Simulation summary

Calculations on CsCdInS3 [#15] with r2SCAN+rVV10 yield a cell volume per atom of 29.3 A^3/atom.

With DFT-r2SCAN, we obtain for NaRh2H7 [#65] a cell volume per atom of 8.1 A^3/atom.

Calculations on Li8Cd2As2Se3 [#166] with r2SCAN+rVV10 yield a cell volume per atom of 19.0 A^3/atom.

Calculations on KScTeS [#160] with r2SCAN+rVV10 yield a cell volume per atom of 27.0 A^3/atom.

With DFT-HSE06, we obtain for Y3AlO6 [Pnma] a cell volume per atom of 14.2 A^3/atom.

With DFT-r2SCAN, we obtain for CoGe [Pnma] (no spin) a cell volume per atom of 12.8 A^3/atom.

Calculations on Ti4Bi3O2 [#123] with DFT-r2SCAN yield a cell volume per atom of 22.0 A^3/atom.

Calculations on Mg11InSe4S8 [#1] with r2SCANh yield a cell volume per atom of 24.1 A^3/atom.